| formula | case | method | remark | result |
|---|---|---|---|---|
| clean monoclinic HfO2(001) surface | F atom (in F3Si; bonded to Si; one of 2 alike) of reacted SiF4 (split into F3Si (on Hf and O) and F (on Hf)), surface coverage 0.95 nm⁻² | r²SCAN ΔSCF on r²SCAN+rVV10 geometries | not checked against measurements; the surface is metastable, as it has a lower form; other products may be lower | ΔBE(F 1s) vs. F bonded to Si in SiF4(g) -1.39 eV; F 1s binding-energy shift excluding final-state relaxation, relative to F bound to Si in gaseous SiF4 -0.01 eV; F 1s BE shift due to final-state effects, referenced to F bound to Si in SiF4 vapor -1.38 eV |
| wurtzite ZnO(10-10) fluorinated to 11.9 F/nm² | F atom (in F6W; bonded to W, and to Zn of the surface; one of 3 alike) of reacted WF6 (split into F5W (on O and Zn) and F (on Zn)), surface coverage 0.75 nm⁻² | HSE06 ΔSCF on r²SCAN+rVV10 geometries | not checked against measurements; the surface is metastable, as it has a lower form; other products may be lower | ΔBE(F 1s) vs. F bonded to W in WF6(g) -1.23 eV |